First-principles data

λ-LaBO3(101) with a tetragonal AgTaF6(001) overlayer | r²SCAN+rVV10 | ideal work of separation 0.808 J m⁻² | shortest interfacial contact distance 2.28 Å | dipole potential step across the interface 0.453 eV
triclinic CaGe2O5(100) with a cubic Mo3Ga(100) overlayer | r²SCAN+rVV10 (remark: this method failed a lab check: work of separation) | ideal work of separation 2.32 J m⁻²
cubic VN(100) on a tetragonal ThOS(001) substrate | r²SCAN+rVV10 with HSE06 band edges (remark: this method failed a lab check: a barrier's change between two metals on one substrate) | electron barrier height -0.376 eV | hole barrier height 2.22 eV
cubic SrTiO3(100) on tetragonal Cu2HgSiTe4(001) | r²SCAN+rVV10 with HSE06 band edges | band offset VBM(film) − VBM(substrate) -1.83 eV | band offset CBM(film) − CBM(substrate) 0.811 eV